{"formula": "rutile SnO2", "sg": "P42/mnm", "case": "N on O's site, charge +2, spin 1/2, about C1 symmetry, nucleus: Sn with 6 O at 1.99 to 2.29 Å, 3.3 Å from the atom with the most spin", "xc": "PBEsol on HSE06 geometries", "remark": "this charge is never the stable one; the isotropic part lacks core polarization", "isotropic ¹¹⁹Sn hyperfine coupling constant A_iso [MHz]": -142, "¹¹⁹Sn dipolar hyperfine coupling T (A∥ = a_iso + 2T) [MHz]": -12.7}